## transition state for carbon diffusion into ferromagnetic nickel(111), 2.1 × 10¹⁴ C atoms/cm², between the preferred adsorption site and the preferred site up to 2.15 Å below the surface
rev-vdW-DF2 results
maximum relaxation distance of any host atom: 0.40 Å
lattice distortion energy of the host: 1.04 eV

## subsurface O interstitial in Ru(0001), 6 O adatoms per cell (10.5 nm⁻²), the most weakly bound one moved to its preferred subsurface site no deeper than 2.15 Å while the rest remain adsorbed
rev-vdW-DF2 results
largest atomic displacement in the host lattice caused by all the cell's oxygen atoms together: 0.78 Å
O-induced host strain energy (supercell total for all O atoms): 3.07 eV

## interstitial F in the subsurface of Sc-terminated ScSi(010), axes c < a < b, the most weakly bound atom of an adsorbed layer of 5.2 F atoms/nm² (3 per cell), with the others left on the surface, most stable site up to 2.15 Å deep
rev-vdW-DF2 results
largest atomic displacement in the host lattice caused by all the cell's fluorine atoms together: 0.53 Å
F-induced host strain energy (supercell total for all F atoms): 2.01 eV

## subsurface interstitial O under the Ni/Si-terminated NiSi(010) surface, axes b < a < c, the most weakly bound atom of an adsorbed layer of 10.4 O atoms/nm² (6 per cell), with the others left on the surface, most stable site up to 2.15 Å deep
rev-vdW-DF2 results
remark: a whole plane shifted sideways, so it may depend on the slab's size; metastable, as a structure with another adatom moved lies lower
largest atomic displacement in the host lattice caused by all the cell's oxygen atoms together: 1.02 Å
O-induced host strain energy (supercell total for all O atoms): 2.70 eV

## F at a subsurface interstitial site of the Al-terminated γ-phase TiAl(110) surface, indices of the four-atom cell, the most weakly bound atom of an adsorbed layer of 10.2 F atoms/nm² (7 per cell), with the others left on the surface, most stable site up to 2.15 Å deep
rev-vdW-DF2 results
remark: metastable, as a structure with another adatom moved lies lower
largest atomic displacement in the host lattice caused by all the cell's fluorine atoms together: 0.82 Å
F-induced host strain energy (supercell total for all F atoms): 3.30 eV

## subsurface S interstitial in Pd(100), 1.6 S nm⁻², minimum-energy site for 2.15 Å ≤ depth ≤ 4.3 Å
rev-vdW-DF2 results
maximum relaxation distance of any host atom: 0.45 Å
lattice distortion energy of the host: 1.52 eV

## B adsorbed on Rh(100), lowest-energy site at a coverage of 1.7 B/nm²
rev-vdW-DF2 results
maximum relaxation distance of any host atom: 0.14 Å
lattice distortion energy of the host: 0.31 eV

## interstitial O in the subsurface region of the Si-terminated h-MoSi2(10-11) surface, 4 O adatoms per cell (5.6 nm⁻²), the most weakly bound one moved to its preferred site between 2.15 and 4.3 Å deep while the rest remain adsorbed
rev-vdW-DF2 results
largest atomic displacement in the host lattice caused by all the cell's oxygen atoms together: 1.03 Å
O-induced host strain energy (supercell total for all O atoms): 2.92 eV